Fe₄N(100)/ZnSiAs₂(100) interface, lattice match 2 by r²SCAN+rVV10 (remark: this method failed a lab check: work of separation) -> work of separation (WoS) 2.26 J/m^2
RbF(100)/Sb₂Se₃(100) interface, lattice match 2 by r²SCAN+rVV10 -> work of separation (WoS) 0.159 J/m^2, minimum distance across the interface d_min 3.10 Å, interface dipole -0.283 eV